First-principles data

| formula | space group | case | method | remark | result |
|---|---|---|---|---|---|
| β-Ga2O3 | C2/m | substitutional Pb impurity at the Ga site, octahedral Ga site, charge +1, no free-carrier scattering, 1e20 defects/cm³ | HSE06 (partly with r²SCAN force constants) + T-matrix and Boltzmann transport | the same calculation in r2SCAN missed its lab check on dopants that give free carriers; the defect's scattering is probably a little low | mean phonon relaxation rate due to defect scattering at 1.5 THz 4.8 ns⁻¹; mean phonon relaxation rate due to defect scattering at 2 THz 44 ns⁻¹; mean phonon relaxation rate due to defect scattering at 3 THz 95 ns⁻¹; mean phonon relaxation rate due to defect scattering at 4 THz 74 ns⁻¹; mean phonon relaxation rate due to defect scattering at 6 THz 65 ns⁻¹ |
| GaN | - | Zn interstitial, neutral, 1e20 defects/cm³ | PBEsol (partly with r²SCAN force constants) + T-matrix and Boltzmann transport | the same calculation in r2SCAN missed its lab check | mean phonon relaxation rate due to defect scattering at 1 THz 0.14 ns⁻¹; mean phonon relaxation rate due to defect scattering at 1.5 THz 0.94 ns⁻¹; mean phonon relaxation rate due to defect scattering at 2 THz 4.8 ns⁻¹; mean phonon relaxation rate due to defect scattering at 3 THz 130 ns⁻¹; mean phonon relaxation rate due to defect scattering at 4 THz 110 ns⁻¹; mean phonon relaxation rate due to defect scattering at 6 THz 99 ns⁻¹ |
| GaInZnO4 | R3m | substitutional Co impurity at the Zn site, ordered model, neutral, 3 unpaired electrons, 1e20 defects/cm³ | HSE06 (partly with r²SCAN force constants) + T-matrix and Boltzmann transport | the same calculation in r2SCAN missed its lab check; leaves out scattering by the defect's spin or reorientation; the real, disordered material conducts heat much less well | mean phonon relaxation rate due to defect scattering at 0.5 THz 0.00024 ns⁻¹; mean phonon relaxation rate due to defect scattering at 1 THz 0.0050 ns⁻¹; mean phonon relaxation rate due to defect scattering at 1.5 THz 0.034 ns⁻¹; mean phonon relaxation rate due to defect scattering at 2 THz 0.11 ns⁻¹; mean phonon relaxation rate due to defect scattering at 3 THz 3.0 ns⁻¹; mean phonon relaxation rate due to defect scattering at 4 THz 3.7 ns⁻¹ |
| GaSb | - | Zn interstitial, neutral, 1e20 defects/cm³ | r²SCAN + T-matrix and Boltzmann transport | this method missed its lab check | mean phonon relaxation rate due to defect scattering at 0.5 THz 0.15 ns⁻¹; mean phonon relaxation rate due to defect scattering at 1 THz 8.9 ns⁻¹; mean phonon relaxation rate due to defect scattering at 1.5 THz 74 ns⁻¹; mean phonon relaxation rate due to defect scattering at 2 THz 53 ns⁻¹; mean phonon relaxation rate due to defect scattering at 3 THz 77 ns⁻¹ |
| c-In2O3 | - | substitutional Ba impurity at the In site, S6-symmetric In site, charge -1, no free-carrier scattering, 1e20 defects/cm³ | r²SCAN + T-matrix and Boltzmann transport | this method missed its lab check on dopants that give free carriers; the defect's scattering is probably a little low | mean phonon relaxation rate due to defect scattering at 0.5 THz 0.039 ns⁻¹; mean phonon relaxation rate due to defect scattering at 1 THz 1.3 ns⁻¹; mean phonon relaxation rate due to defect scattering at 1.5 THz 31 ns⁻¹; mean phonon relaxation rate due to defect scattering at 2 THz 28 ns⁻¹; mean phonon relaxation rate due to defect scattering at 3 THz 73 ns⁻¹; mean phonon relaxation rate due to defect scattering at 4 THz 64 ns⁻¹ |
| InN | - | substitutional Zr impurity at the In site, charge +1, no free-carrier scattering, 1e20 defects/cm³ | PBEsol (partly with r²SCAN force constants) + T-matrix and Boltzmann transport | the same calculation in r2SCAN missed its lab check on dopants that give free carriers; the defect's scattering is probably a little low; the host's gap nearly or wholly closes in this functional | mean phonon relaxation rate due to defect scattering at 0.5 THz 0.0075 ns⁻¹; mean phonon relaxation rate due to defect scattering at 1 THz 0.12 ns⁻¹; mean phonon relaxation rate due to defect scattering at 1.5 THz 0.59 ns⁻¹; mean phonon relaxation rate due to defect scattering at 2 THz 1.9 ns⁻¹; mean phonon relaxation rate due to defect scattering at 3 THz 12 ns⁻¹; mean phonon relaxation rate due to defect scattering at 4 THz 34 ns⁻¹ |
| diamond cubic Si | Fd-3m | interstitial Co, charge +1, 2 unpaired electrons, no free-carrier scattering, 1e20 defects/cm³ | r²SCAN + T-matrix and Boltzmann transport | this method missed its lab check on dopants that give free carriers; leaves out scattering by the defect's spin or reorientation | mean phonon relaxation rate due to defect scattering at 1 THz 0.13 ns⁻¹; mean phonon relaxation rate due to defect scattering at 1.5 THz 0.86 ns⁻¹; mean phonon relaxation rate due to defect scattering at 2 THz 3.9 ns⁻¹; mean phonon relaxation rate due to defect scattering at 3 THz 76 ns⁻¹; mean phonon relaxation rate due to defect scattering at 4 THz 100 ns⁻¹; mean phonon relaxation rate due to defect scattering at 6 THz 56 ns⁻¹ |
| ZnO | - | substitutional Cr impurity at the Zn site, charge +2, 2 unpaired electrons, no free-carrier scattering, 1e20 defects/cm³ | r²SCAN + T-matrix and Boltzmann transport | this method missed its lab check on dopants that give free carriers; the defect's scattering is probably a little low; leaves out scattering by the defect's spin or reorientation | mean phonon relaxation rate due to defect scattering at 1.5 THz 1.3 ns⁻¹; mean phonon relaxation rate due to defect scattering at 2 THz 4.5 ns⁻¹; mean phonon relaxation rate due to defect scattering at 3 THz 47 ns⁻¹; mean phonon relaxation rate due to defect scattering at 4 THz 57 ns⁻¹ |